Simulation summary

[CHGNet 0.3.0+D3(BJ) (machine-learned potential)] K2SnAs2 [Ibam, #72], -1.6% uniaxial strain along [010]: energy difference ΔE with respect to the unstrained lattice = 0.414 meV/atom, uniaxial tensile stress (negative in compression) = -0.257 GPa
[DFT (LDA)] UCoSn5 [P4/mmm, #123]: cell volume per atom = 21 A^3/atom
[DFT-PBEsol] PtZn7Ni [Fmm2]: B_0 = 127 GPa
[MACE-MPA-0 (machine-learned potential)] Nb3Cr2Mo4 [P-3m1, #164] (remark: without LO-TO splitting): highest-frequency Γ mode without LO–TO splitting = 260 1/cm
[rev-vdW-DF2] ordered GeS0.25Se0.5Te0.25 [Pm, #6], +4.5% shear strain between [010] and [100]: hole eff. mass (directional harmonic avg.) = 0.302 m_0, energy difference ΔE with respect to the unstrained lattice = 6.285 meV/atom, σ_shear = 1.844 GPa
[MACE-MPA-0 (machine-learned potential)] Sc6GeTe3Se2 [C2/m, #12]: B_0 = 63 GPa
[PBEsol+SOC] Ba2Zn7Al [P-4m2]: DOS near E_F (about ±0.2 eV) = 0.692 states/eV per atom
[DFT-HSE06] Zn2GeAs3 [Cm, #8], on the lattice of Zn2SnAs3: DOS near E_F (about ±0.2 eV) = 0.390 states/eV per atom
[DFT-PBEsol] Pt2B [Pnnm, #58], at 4 GPa: DOS near E_F (about ±0.2 eV) = 0.250 states/eV per atom
[r²SCAN+D3(BJ)] LuBiO4 [I41/a, #88]: cell volume per atom = 13 A^3/atom
[vdW-DF-cx] α′-Ag3In: calculated band gap E_g = 0.0 eV
[vdW-DF-C09] CuGeS3 [P21/m, #11]: calculated band gap E_g = 0.0 eV
[DFT (LDA)] RhSn4 [P3121, #152], at 2 GPa: DOS near E_F (about ±0.4 eV) = 0.322 states/eV per atom
[rVV10] C4H10Te [P1]: CBM effective mass = 0.78 m_0
[HISS] CrMn3P4 [Pm]: DOS near E_F (about ±0.2 eV) = 0.305 states/eV per atom, electron spin polarization in an energy window around E_F = -31.70 %, highest spin moment of any atom = 2.866 Bohr magnetons
[rev-vdW-DF2] GeSe3 [P21/m, #11], +1.6% biaxial strain in the (001) plane: cell volume per atom = 25 A^3/atom